Calculated properties

α-cristobalite SiO2(101) with 4.9 single silanols per nm², C atom (in C5H12CuNO; bonded to 3 H and N; 2.8 Å above the adsorbate-free surface's top heavy atom) of the adsorbed product of the step O-H* + Cu(dmap)2 → O-Cu(dmap)* + Hdmap (dmap = 1-dimethylamino-2-propoxo), coverage 0.61 per nm²
functional: PBEsol ΔSCF on r²SCAN+rVV10 geometries
remark: its lab check passed, but had no case like this; the product may have lower forms
C 1s core ionization energy (relative to the vacuum level of the surface with no adsorbate, calibrated using one experimental peak): 292.25 eV